{"formula": "Ta2NbS6", "sg": "P-31m, trigonal", "xc": "r2SCAN+D3(BJ)", "formation energy [eV/atom]": -1.25}
{"formula": "Zn3AsCl2Br", "sg": "Pm, monoclinic", "xc": "DFT (PBEsol)", "formation energy [eV/atom]": -0.73}
{"formula": "Sn5SiC4", "sg": "R3m, rhombohedral", "xc": "r2SCAN+rVV10", "formation energy [eV/atom]": 0.69}
{"formula": "Mg2CuAlS4", "sg": "I-42m, tetragonal", "xc": "r2SCAN-L", "formation energy [eV/atom]": -1.26}
{"formula": "BaSnCl4", "sg": "P4/mmm, tetragonal", "xc": "HSE06 hybrid DFT", "formation energy [eV/atom]": -1.85}
{"formula": "Al3B5N5As3", "sg": "P3m1, trigonal", "xc": "rev-vdW-DF2", "formation energy [eV/atom]": -0.13}
{"formula": "Pd2NiSi4", "sg": "R-3m", "xc": "HSE06 hybrid DFT", "remark": "doubtful: it includes the strain energy of another functional's geometry", "formation energy [eV/atom]": -0.36}
{"formula": "Mg2PbS3", "sg": "P-3m1, trigonal", "xc": "HSE06 hybrid DFT", "remark": "doubtful: it includes the strain energy of another functional's geometry", "formation energy [eV/atom]": -1.17}
{"formula": "Pd4In3Sn3", "sg": "P-1, triclinic", "xc": "DFT (PBEsol)", "formation energy [eV/atom]": -0.44}
{"formula": "Zr2Co2Cu", "sg": "C2/c, monoclinic", "xc": "DFT (PBEsol)", "formation energy [eV/atom]": -0.27}
{"formula": "SrPtIn", "sg": "Pnma, orthorhombic", "xc": "DFT-LDA", "remark": "doubtful: it includes the strain energy of another functional's geometry", "formation energy [eV/atom]": -0.79}
{"formula": "In2Al4As5Sb", "sg": "P3m1", "xc": "DFT (PBEsol)", "formation energy [eV/atom]": -0.27}